Computed values

compound & system & method & remark & E$_{rel}$ of the initial state (ref. neutral DB alone, H$_{2}$(g) and one hole at the Si VB edge) [eV] \\
\hline
near-interface Si dangling bond with three Si back-bonds at HfSiO$_{4}$/Si(001) & 0.6 Å into the Si from interface 1, the upper (001) face of Si against HfSiO4, total charge +1, reaction: Si-H + H in a bond of the channel → bare Si + H2 & HSE06 & one path at one site in one model; the H2 is bound to the site; the reactants have a lower arrangement; this method missed its lab check & -0.44 \\